Calculated properties

Calculations on an O atom (bonded to 1 In, 1 Ga and 2 Zn; to 1 In, 1 Ga and 1 Zn without the defect; 3.99 Å from the defect) at interstitial H (charge +1; as a hydroxyl; nearest metals Zn at 2.3 Å, Zn at 2.4 Å, Ga at 2.5 Å, Ga at 2.8 Å and In at 3.2 Å) in a-InGaZnO₄ cooled at a rate of 270 × 10¹² K/s with LAK on r2SCAN geometries (remark: such values missed their lab check; a learned potential made the glass) yield a ¹⁷O QCC (C_Q) of 3.58 MHz.